Computed values

crystal, case, functional, remark, result
low-density amorphous InGaZnO4 (4.75 g/cm³), "Zn atom (neighbours O at 1.84, 1.87 and 1.94 Å; nearest metal Ga at 2.71 Å; 2.36 Å from the defect) at an O vacancy (charge +2; the missing O was bonded to 1 In, 1 Ga and 1 Zn; nearest metals In at 2.3 Å, Zn at 2.4 Å, Ga at 2.7 Å, Zn at 2.9 Å and Zn at 3.5 Å)", LAK on r²SCAN geometries, such values missed their lab check; a learned potential made the glass; includes a lasting rearrangement of the glass, ⁶⁷Zn quadrupole coupling constant (C_Q) 51.0 MHz; quadrupolar asymmetry parameter ηQ 0.48
amorphous In-Ga-Zn-O (In:Ga:Zn = 1:1:4), "Zn atom (bonded to 4 O at 1.95 to 2.08 Å), defect-free, melt-quenched sample 1", r²SCAN with semicore states, such values missed their lab check; a learned potential made the glass, ⁶⁷Zn quadrupole coupling constant (C_Q) 20.2 MHz
amorphous In-Ga-Zn-O (In:Ga:Zn = 1:1:2), "Zn atom (bonded to 4 O; 2.30 Å from the defect) at interstitial H (charge +1; as a hydroxyl; nearest metals Zn at 2.3 Å, Zn at 2.5 Å, Ga at 2.5 Å, In at 2.9 Å and Ga at 3.0 Å)", r2SCAN, "such values missed their lab check; a learned potential made the glass; the sign means little, as η is near 1", ⁶⁷Zn quadrupole coupling constant (C_Q) 12.5 MHz; quadrupolar asymmetry parameter ηQ 0.90
amorphous In-Ga-Zn-O (In:Ga:Zn = 1:3:2), "Zn atom (bonded to 4 O at 1.97 to 2.03 Å), defect-free, melt-quenched sample 7", LAK on r²SCAN geometries, such values missed their lab check; a learned potential made the glass, ⁶⁷Zn quadrupole coupling constant (C_Q) 44.0 MHz
amorphous In-Ga-Zn-O (In:Ga:Zn = 1:3:6), "Zn atom (bonded to 5 O; 3.78 Å from the defect) at interstitial H (charge +1; as a hydroxyl; nearest metals Ga at 2.3 Å, Zn at 2.5 Å, In at 2.6 Å, In at 2.9 Å and Ga at 2.9 Å)", LAK on r²SCAN geometries, such values missed their lab check; a learned potential made the glass, ⁶⁷Zn quadrupole coupling constant (C_Q) 14.7 MHz
a-InZnO (In:Zn = 1:1), "Zn atom (bonded to 4 O at 1.90 to 2.09 Å), defect-free, melt-quenched sample 4", r2SCAN, such values missed their lab check; a learned potential made the glass, ⁶⁷Zn quadrupole coupling constant (C_Q) -24.1 MHz; quadrupolar asymmetry parameter ηQ 0.44
amorphous In-Ga-Zn-O (In:Ga:Zn = 5:1:6), "Zn atom (bonded to 4 O; 2.62 Å from the defect) at an O vacancy (charge +2; the missing O was bonded to 1 In, 1 Ga and 2 Zn; nearest metals In at 2.2 Å, Zn at 2.6 Å, Zn at 2.8 Å, Ga at 2.9 Å and Zn at 3.0 Å)", LAK on r²SCAN geometries, such values missed their lab check; a learned potential made the glass; the structure isn't a minimum in HSE06, ⁶⁷Zn quadrupole coupling constant (C_Q) 40.5 MHz
amorphous In-Ga-Zn-O (In:Ga:Zn = 10:1:1), "Zn atom (bonded to 3 O; to 4 O without the defect; 2.94 Å from the defect) at interstitial H (charge -1; as a hydroxyl; nearest metals In at 2.6 Å, Zn at 2.6 Å, In at 2.7 Å, In at 2.8 Å and Zn at 2.9 Å)", r2SCAN, "such values missed their lab check; a learned potential made the glass; it may ionize in a larger cell; metals trap two of the electrons, and in HSE06 such forms are almost never as stable as charge +1", ⁶⁷Zn quadrupole coupling constant (C_Q) 48.6 MHz; quadrupolar asymmetry parameter ηQ 0.37
amorphous Ga-Zn oxide (Ga:Zn = 1:5), "Zn atom (bonded to 4 O; 3.66 Å from the defect) at interstitial H (charge -1; as a hydroxyl; nearest metals Zn at 2.3 Å, Zn at 2.4 Å, Ga at 2.5 Å, Zn at 2.5 Å and Zn at 2.6 Å)", LAK on r²SCAN geometries, "such values missed their lab check; a learned potential made the glass; it may ionize in a larger cell; metals trap two of the electrons, and in HSE06 such forms are almost never as stable as charge +1; includes a lasting rearrangement of the glass", ⁶⁷Zn quadrupole coupling constant (C_Q) 29.7 MHz
a-InZnO (In:Zn = 1:3), "Zn atom (bonded to 4 O; 2.73 Å from the defect) at an O vacancy holding one H (charge +1; as H on metal; the missing O was bonded to 2 In and 2 Zn; nearest metals In at 2.1 Å, Zn at 2.2 Å, In at 2.5 Å, Zn at 2.7 Å and Zn at 2.7 Å)", LAK on r²SCAN geometries, such values missed their lab check; a learned potential made the glass, ⁶⁷Zn quadrupole coupling constant (C_Q) 18.0 MHz